Computed values

formula  symmetry  case  functional  enthalpy of formation [eV/atom]
cubic Co8Al16B  No. 216  no spin  r2SCAN  -0.38